crystal	system	method	remark	log10(kf/s⁻¹) at 200 °C	log10(kf/s⁻¹) at 300 °C	log10(kf/s⁻¹) at 400 °C
the reaction MoOCl3* → MoOCl2* + Cl* on Mo(110) precovered with 10.7 NH per nm²	1.12 nm² cell	harmonic transition-state theory on rev-vdW-DF2	this method missed its lab check on clean surfaces' barriers; the layer rearranges into a higher form than its reference, and a lower one may exist; it may split as it lands; may be too fast, as any rise to the separated fragments isn't counted	9.0	9.6	10.0